Compound & Space group & Case & Theory & Result \\
\hline
MgAs2 & No. 98 & - & GGA-PBEsol & directionally averaged hole effective mass (harmonic mean) 0.244 m_e; shear modulus (VRH average) 16.29 GPa; E_Hill 43.13 GPa; elastic stiffness constant C11 46.00 GPa; elastic stiffness constant C12 37.00 GPa; elastic stiffness constant C13 31.27 GPa \\
Ta3ZrW2 & No. 123 & ε_[001] = +2%, uniaxial & GGA-PBEsol & DOS within ~0.2 eV of E_F 0.960 states/eV per atom; energy difference ΔE with respect to the unstrained lattice 4.273 meV atom⁻¹; uniaxial stress (+ tensile, − compressive) 3.969 GPa \\
BeZn4SSe4 & No. 160 & - & HSE12s & effective mass of electrons 0.18 m_e \\
Ti3Mo2Co & No. 123 & - & r²SCAN & D_calc 7.321 g/cm³; mean NN distance 2.674 Å; unit-cell parameter a 3.094 Å; length of lattice vector c 9.345 Å; average distance from the Co site to its 14 nearest neighbors 2.831 Å \\